- orthorhombic Ta5Nb in Cmmm, no. 65: PBEsol average volume per atom 17.7 Å³/atom
- FeSi2 in Fmmm: SevenNet-l3i5 (machine-learned potential) heat of formation -0.37 eV/atom [measured: FeSi2 (Cmce): formation enthalpy -81.6 kJ/mol (298 K)]